MgMn3F8 (space group Pm-3m)
functional: r2SCAN+U
slope of Eg versus pressure: 8.9 meV/GPa
calculated slope of Eg versus the natural logarithm of volume: -1.04 eV
calculated slope of the minimum direct gap vs. ln(V/V0): -1.05 eV
volume dependence of the magnetic moment, ∂ln m/∂ln V: 0.04
K: 116 GPa

rhombohedral NH4Be2(BO3)F2 (space group R3)
functional: r2SCAN+rVV10
slope of Eg versus pressure: 187 meV/GPa
calculated slope of Eg versus the natural logarithm of volume: -6.30 eV
calculated slope of the minimum direct gap vs. ln(V/V0): -6.48 eV
K: 33.6 GPa

orthorhombic ordered Mg0.5Zn0.5O (space group Pna2_1)
functional: DFT-r2SCAN
slope of Eg versus pressure: 25.6 meV/GPa
calculated slope of Eg versus the natural logarithm of volume: -3.49 eV
calculated slope of the minimum direct gap vs. ln(V/V0): -3.49 eV
K: 136 GPa

triclinic C16H18CuN4O12 (space group P-1)
functional: r2SCAN+rVV10
slope of Eg versus pressure: -64.3 meV/GPa
calculated slope of Eg versus the natural logarithm of volume: 1.28 eV
calculated slope of the minimum direct gap vs. ln(V/V0): 1.37 eV
K: 19.9 GPa